Simulation summary

* MoNbN2 (P-6m2): SevenNet-l3i5 (machine-learned potential) compression modulus 321 GPa
* Nb2TaK3O9 (Cm): WC computed lowest direct band-gap energy E_dir 2.392 eV